DFT results

Task: estimate the r²SCAN+rVV10 result for a single Pd adatom on Mg(0001).
Answer: shortest adatom–Mg bond length at the saddle point of the hop with the lowest activation energy 2.49 Å, transition-state height above the clean surface's topmost atom, for the lowest-barrier hop 1.59 Å and abs(μ_spin) on the adatom (Hirshfeld, easiest-hop saddle) 0.00 μB